Q: What does r2SCAN+rVV10 give for the band of the bend of OH bonded to two Zn (mixed with the bend of OH bonded to Ga; the higher in wavenumber of 2 such; one mode per cell) at the reacting site after the step O-H* + O-ZnEt* → (O)2Zn* + C2H6 (earlier: ZnEt2 binds at O-H and loses Et as C2H6) on amorphous InGaZnO$_4$ with a surface OH density of 6.9 nm⁻² (slab model with a cell area of 1.2 nm²) (remark: such values missed their lab check in r2SCAN+rVV10; one small patch, and a learned potential made the glass; the product may have lower forms)?
A: The ν̃_harm is 901 cm^-1 and the ν̃_harm with H replaced by ²H is 666 cm^-1.

Q: What does ωB97M-V//ωB97X-D3(BJ) give for the gas-phase dissociative ionization e⁻ + Co(SiH3)(CO)4 → Co(SiH3)(CO)3⁺ (rearranged) + CO + 2 e⁻ (remark: not checked against measurements; far from the other functionals; the double hybrid and the other functionals disagree)?
A: The 0 K thermochemical threshold energy is 8.52 eV.

Task: estimate the hybrid DFT (HSE06) result for the Ga$_{As}$–Ga$_{As}$ pair in gallium arsenide (GaAs) (charge -1, spin 1/2, about C1 symmetry, nucleus: Ga with 3 As at 2.45 to 2.53 Å and 1 Ga at 2.54 Å, 2.54 Å from the atom with the most spin) (remark: sensitive to the k-mesh; rough, as it's sensitive to the k-mesh; the isotropic part lacks core polarization).
Answer: ⁶⁹Ga isotropic hyperfine coupling 107 MHz and ⁶⁹Ga anisotropic hyperfine parameter b (A∥ = a + 2b) 12.7 MHz

Task: estimate the r2SCAN+rVV10//rev-vdW-DF2 result for CH$_3$CH(C)NCHCNC(CH)CH$_2$* dissociation into CH$_3$CH(C)NCHCNCCH$_2$* and CH* on Ni(111) (remark: the same calculation in rev-vdW-DF2 missed its lab check).
Answer: intrinsic activation energy of the surface step, from the adsorbed reactant 0.48 eV

Q: What does LAK on r2SCAN geometries give for an O atom (bonded to 2 Ga and 1 Zn at 1.87 to 1.90 Å) in amorphous gallium-zinc oxide (1:2 Ga:Zn) (no defects, quench #5) (remark: such values missed their lab check; a learned potential made the glass)?
A: The C_Q(¹⁷O) is 4.31 MHz.

Task: estimate the r2SCAN+rVV10 with HSE06 band edges result for Ru$_{Ga}$ in ordered Ga$_{0.5}$Al$_{0.5}$Sb (P$\bar{4}$m2, tetragonal) (alloy with ordered site occupancies) (remark: unreliable, as a larger cell changes the relaxation energy greatly).
Answer: structural relaxation energy after a defect of charge 0 captures a hole 0.17 eV and avg. phonon energy (h⁺ capture at q = 0) 16 meV

Task: estimate the LDA + Kubo-Greenwood on PBEsol geometries result for amorphous Ti54Si36O10 (melt-quenched, atoms at rest) (remark: the same calculation in r2SCAN missed its lab check on glasses; a learned potential made the glass).
Answer: residual electrical resistivity ρ$_{res}$ 205 μΩ-cm

Q: What does rev-vdW-DF2 give for the band of the skeletal bend at C bonded to three C and Ru (mixed with the skeletal bend at Ru bonded to five C and two Si; the lower in wavenumber of 2 such; one mode per cell) at the reacting site after the step Si-H* + Ru(EtCp)(dmpd) → Si-Ru(EtCp)* + Hdmpd (dmpd = 2,4-dimethylpentadienyl) on Si(100)-(2×1), with one H on each dimer atom (1.2 nm² cell) (remark: not checked against measurements; the product may have lower forms)?
A: The infrared band strength per cell for out-of-plane polarisation is 0.0 km/mol.

Q: What does ωB97M-V/SMD//B3LYP-D4 give for the aqueous cleavage of the Si-Si bond of Si(SiH3)2F-SiH3 (a cluster model of silicon) by F⁻ with NH4⁺ (3 further explicit waters, etchant at 1 mol/L, its parts already together, associative path) (remark: this method missed its lab check)?
A: The electronic energy of the entrance-channel complex relative to the separated-reactant asymptote is -59.4 kJ/mol, the ΔE$_{elec}$ of TS1 (Si-F formation) vs. separated reactants is -17.4 kJ/mol, the E$_{el}$(INT1, adduct) − E$_{el}$(separated reactants) is -58.4 kJ/mol, the electronic energy of the second intermediate (bond cleaved, new group on the central atom) relative to the separated reactants is 6.8 kJ/mol, the electronic energy of transition state 3, in which Si-O forms and one H is transferred, measured from the separated reactants is 29.6 kJ/mol and the electronic energy of the post-reaction complex with respect to the separated reactants is -145.5 kJ/mol.

Q: What does rev-vdW-DF2 give for W(C$_6$H$_6$)$_2$* dissociation into W(C$_6$H$_6$)* and C$_6$H$_6$* on W(110) (remark: this method missed its lab check; the path may rise further; only an estimate, as no saddle converged)?
A: The intrinsic activation energy of the surface step, from the adsorbed reactant is 0.91 eV and the saddle-point energy with respect to the gaseous reactant is -0.98 eV.

Task: estimate the ωB97M-V without VV10//ωB97X-D3(BJ) result for gaseous NbCl5(C2H4) (name: pentachloro(ethylene)niobium) (remark: not checked against measurements).
Answer: static isotropic electronic polarizability α$_{iso}$ 21.8 Å3

Task: estimate the r2SCAN+rVV10 result for the band of the Si-O stretch of O bonded to three Hf and Si (mixed with the bend of OH bonded to two Hf; 2 modes per cell) at the reacting site after the step O-H* + Si2Cl6 → O-Si(SiCl3)Cl2* + HCl (SiCl3 = trichlorosilyl) on hydroxylated m-HfO$_2$($\bar{1}$11) with 2.3 terminal and 2.3 bridging OH groups per nm² (slab model with a cell area of 1.3 nm²) (remark: not checked against measurements; the product may have lower forms).
Answer: infrared band strength per cell for out-of-plane polarisation 47 km/mol

Q: What does rev-vdW-DF2 give for the AbC AcB-stacked antiparallel heterobilayer of CdI$_2$-type ZnBr$_2$ (top) and SnS$_2$ (bottom) (stacking listed bottom to top, anions in uppercase, layers strained to a common in-plane lattice constant) (remark: not checked against measurements; sensitive to the choice of valence shells)?
A: The interlayer distance between facing atomic planes is 3.123 Å.

Task: estimate the r2SCAN on HSE06 geometries result for Cd$_{In}$ in bixbyite indium oxide (Ia$\bar{3}$, cubic) (charge 0, spin 1/2, on the In site with 6 O at a mean 2.19 Å, about C2 symmetry, nucleus: In with 6 O at 2.14 to 2.23 Å, 4.33 Å from the atom with the most spin, mean of 2 alike).
Answer: net unpaired spin inside the atomic Voronoi polyhedron -0.002 electrons

Q: What does rev-vdW-DF2 give for PtF$_6$ adsorbed on Si-terminated PtSi(011) (axes b < a < c) precovered with 5.7 Cl per nm² (periodic surface cell of 1.58 square nanometres) (remark: the surface itself rearranges; the layer rearranges into a higher form than its reference, and a lower one may exist; an adsorbed state may be short-lived)?
A: The q$_{Bader}$(ads) is -1.82 e, the work function change upon adsorption, ΔΦ is 0.98 eV and the largest harmonic frequency of the adsorbed species is 639 cm^-1.

Task: estimate the LAK on r2SCAN geometries result for ZnSe (F-43m) with N on 6.25% of the Se sites (1.4×10²¹ cm⁻³) (periodic array of neutral dopants, at the undoped r2SCAN lattice, no spin-orbit coupling) (remark: the same calculation in HSE06 missed its lab check).
Answer: Burstein–Moss shift ΔE$_{BM}$ (undoped host, rigid bands, same hole concentration) 0.414 eV, rigid-band m*$_{opt}$ of the dopant-free host at matched hole concentration 0.741 m_0 and unscreened plasma energy of the undoped host in the rigid-band approximation at the same hole concentration 1.60 eV

Task: estimate the TASK on r2SCAN geometries result for iodine-doped CdTe (F-43m) with a dopant concentration of 9.0×10²⁰ atoms/cm³ (6.25% of the tellurium replaced) (periodically arranged neutral impurities, cell dimensions from r2SCAN+rVV10 for the undoped crystal, no spin-orbit interaction) (remark: the same calculation in HSE06 missed its lab check).
Answer: absorption-edge blueshift of the pristine host in the rigid-band approximation (RBA) at equivalent electron doping 1.147 eV, rigid-band electron optical effective mass of the undoped host at equal carrier density 0.421 m_0 and ħω_p (unscreened, undoped host in the RBA, equal electron density) 1.72 eV

Task: estimate the result of a mean-field microkinetic model on r2SCAN+rVV10//rev-vdW-DF2 (worse than guessing on published processes) for thermal ALD of Ni2Al3 on Al-terminated Ni2Al3(10-11) from Ni(CO)4, then Al(CH3)3 (doses: 10 Pa for 2 s then 100 Pa for 10 s, with 5 s purges) (remark: this model missed its lab check; growth from the precursor alone may be false; the model has no sink for the precursor's carbon, so any that stays limits growth; saturation is unsure, as dense layers rebuild the surface; no growth of Ni2Al3, with solid C favoured; that may be false, as this functional puts deposition too far uphill).
Answer: net growth per cycle (GPC) of Al at 200 °C 0.00 atoms/nm² and net growth per cycle (GPC) of Ni at 200 °C 0.00 atoms/nm²

Q: What does TASK give for an O interstitial defect near the SiO$_2$–GaN(1$\bar{1}$00) interface (amorphous SiO$_2$ layer, 0.5 Å away from interface 1, bonded to 2 silicon atom(s) when the charge is 0 and 2 when it is -2) (remark: one site in one model; a metastable level in HSE06; the defect moves or rebonds away from this site; not converged with the cell's size; the same calculation in HSE06 missed its lab check)?
A: The Fermi level position above the GaN VBM where the stable charge state changes between -1 and -2 is 1.97 eV.

Q: What does RPBE on r2SCAN geometries give for Na diffusion via vacancies in tantalum hemicarbide (Ta$_2$C) (P$\bar{3}$m1, trigonal) (substitutional on the Ta site, paired with V_Ta) (remark: not checked against measurements)?
A: The E$_b$(solute–vacancy), with E$_b$ > 0 for attraction is 1.38 eV.

Q: What does r2SCAN+rVV10 give for the band of the twist of CH2 bonded to C and Si (mixed with the rock of CH3 bonded to C; one mode per cell) at the reacting site before the step O-H* + O-Si(nPr)Cl2* → (O)2Si(nPr)Cl* + HCl (earlier: Si(nPr)Cl3 binds at O-H and loses Cl as HCl) on amorphous SiO$_2$ with a surface OH density of 4.1 nm⁻² (slab model with a cell area of 1.5 nm²) (remark: one small patch, and a learned potential made the glass)?
A: The contribution of the assigned motion to the band is 41 %.

Q: What does DFT (r2SCAN) give for a Zn atom (bonded to 4 O; 3.99 Å from the defect) (the higher in shift of 2 such) at an O vacancy with one H 3.0 Å away (charge -1; as H on metal; the missing O was bonded to 1 In and 3 Zn; the metals nearest to the vacant site are Zn at 1.4 Å, Zn at 1.5 Å, In at 2.1 Å, Zn at 2.5 Å and Zn at 3.2 Å) in amorphous indium-zinc oxide (1:3 In:Zn) (remark: not checked against measurements; a learned potential made the glass; it may ionize in a larger cell; metals trap two of the electrons, and in HSE06 such forms are almost never as stable as charge +1; without the cell's charged background, about 0.2 eV higher per unit of positive charge; with the core hole its sign may differ)?
A: The initial-state zinc 1s core-electron binding energy minus its mean value in the film without defects is 0.05 eV and the defect-induced initial-state shift in the Zn 1s binding energy of the same atom is -0.07 eV.

Task: estimate the hybrid DFT (HSE06) result for W on Al's site in wurtzite AlN (P63mc) (charge 0, spin 3/2, about Cs symmetry, nucleus: Al with 4 N at 1.87 to 1.90 Å, 3.1 Å from the atom with the most spin, mean of 2 alike) (remark: the ground state is unsure; the isotropic part lacks core polarization).
Answer: principal ²⁷Al hyperfine coupling of smallest magnitude 7.39 MHz, principal ²⁷Al hyperfine coupling of second-largest magnitude 7.66 MHz and largest-magnitude principal value of the ²⁷Al hyperfine tensor 9.76 MHz

Task: estimate the hybrid DFT (HSE06) result for an adsorbed Ti atom on an isolated WSe$_2$ monolayer (2H polytype) with both in-plane lattice constants expanded by 2% (remark: such sites, shapes and spins missed their lab check).
Answer: N_↑ − N_↓ (q = +2) 2 μB, Ti–Se bond length to the nearest neighbor (q = +2) 2.55 Å, height of the Ti atom above the outermost atomic plane (q = +2) 1.56 Å, Q$_B$(Ti) at q = +2 1.35 e, N_↑ − N_↓ (q = +1) 3 μB and Ti–Se bond length to the nearest neighbor (q = +1) 2.60 Å

Q: What does PBEsol (partly with r2SCAN force constants) + T-matrix and Boltzmann transport give for P$_{i}$ in β-gallium oxide (C2/m, monoclinic) (+5 charge state, 1 × 10²⁰ defects per cm³, excluding scattering by free carriers, isotropic average) (remark: the same calculation in r2SCAN missed its lab check on dopants that give free carriers; the defect's scattering is probably a little low; rough, as a distortion around the defect is nearly unstable)?
A: The lattice thermal conductivity κ$_L$ at 200 K is 10.1 W/(m K), the lattice thermal conductivity κ$_L$ at 400 K is 6.65 W/(m K) and the lattice thermal conductivity κ$_L$ at 600 K is 5.10 W/(m K).

Task: estimate the DFT (r2SCAN) result for a Ga atom (bonded to 5 O and 1 H; to 5 O without the defect; 1.73 Å from the defect) at interstitial H (charge -1; as H on metal; nearest metals Zn at 1.7 Å, Ga at 1.7 Å, Zn at 2.8 Å, Ga at 3.1 Å and Ga at 3.1 Å) in amorphous gallium-zinc oxide (5:1 Ga:Zn) (remark: such values missed their lab check; a learned potential made the glass; usually not the lowest form at this charge).
Answer: ⁷¹Ga quadrupolar coupling constant C_Q -5.7 MHz and quadrupole asymmetry parameter η 0.56

Task: estimate the rev-vdW-DF2//r2SCAN+rVV10 result for the reaction CBr4(g) → CBr3* + Br* (dissociative adsorption; CBr3 goes to the P atom and Br to the In atom) at two bonded surface atoms (bare In and bare P) on clean InP(111)A-(2×2) surface (1.80 nm² simulation cell) (remark: not checked against measurements).
Answer: binding energy before reaction (negative if bound) -0.50 eV and overall reaction energy, from the separated reactants to the product -1.13 eV

Task: estimate the harmonic transition-state theory on r2SCAN+rVV10//rev-vdW-DF2 result for the reaction Rh(CH2CHCHCH2)(Cp)* → Rh(cyclo[CCHCHCHCH])(CH2CHCHCH2)* + H* on Rh(211) precovered with 7.9 O per nm² (periodic surface cell of 1.78 square nanometres) (remark: the same calculation in rev-vdW-DF2 missed its lab check on clean surfaces' barriers; the surface itself rearranges; the layer rearranges into a higher form than its reference, and a lower one may exist; the slab's lower magnetic state isn't used; may be too fast, as any rise to the separated fragments isn't counted).
Answer: base-10 logarithm of the forward reaction rate constant in s⁻¹ at 200 °C 6.8, base-10 logarithm of the forward reaction rate constant in s⁻¹ at 300 °C 8.0, base-10 logarithm of the forward reaction rate constant in s⁻¹ at 400 °C 8.8 and log10 of the unblocked reaction probability per gas-surface encounter at 300 °C (no blocking by the layer) 0.0

Task: estimate the r2SCAN on HSE06 geometries result for Mg on B's site next to N on B's site in h-BN (P63/mmc) (at the measured lattice, charge 0, spin 1/2, about C1 symmetry, nucleus: Mg with 4 N at 1.88 to 2.20 Å, part of the defect, 2.83 Å from the atom with the most spin) (remark: the isotropic part lacks core polarization).
Answer: ²⁵Mg isotropic hyperfine coupling constant -2.48 MHz and anisotropic ²⁵Mg hyperfine coupling constant b (A∥ = a + 2b) -0.46 MHz

Q: What does r2SCAN on HSE06 geometries give for the F$_{O}$–Nb$_{Zr}$ pair in monoclinic zirconia (charge +1, spin 1/2, on the O site with 3 Zr at a mean 2.09 Å, about C1 symmetry, nucleus: Zr with 7 O at 2.05 to 2.31 Å, 3.5 Å from the atom with the most spin)?
A: The net unpaired spin inside the atomic Voronoi polyhedron is 0.005 electrons.

Task: estimate the DD-PBE0 on HSE06 geometries result for the La$_{Zr}$–N$_{O}$ pair in zircon (ZrSiO$_4$) (charge +1, spin 1/2, about C1 symmetry, nucleus: La with 7 O at 2.29 to 2.47 Å and 1 N at 2.64 Å, part of the defect, 2.64 Å from the atom with the most spin) (remark: a lower, rearranged state exists; the isotropic part lacks core polarization).
Answer: isotropic hyperfine constant a$_{iso}$ of ¹³⁹La 39.5 MHz and anisotropic HF constant b of ¹³⁹La (defined by A∥ = a + 2b) 23.6 MHz

Task: estimate the RPBE//rev-vdW-DF2 result for Mo(PF3)6 adsorbed on Si-terminated tetragonal MoSi2(112) precovered with 2.4 Cl per nm² (1.65 nm² cell) (remark: the same calculation in rev-vdW-DF2 missed its lab check on clean surfaces).
Answer: adsorption energy ΔE$_{ads}$ (exothermic negative) 0.47 eV and coverage-induced change in adsorption energy from the clean surface (positive if weaker) 0.13 eV